Crystal  Symmetry  Method  Sn 5p orbital occupancy per atom  Centre of gravity of the occupied Sn 5p states with respect to the Fermi energy [eV]
SnAgSc  P6_3mc, #186  r²SCAN  3.5  -2.86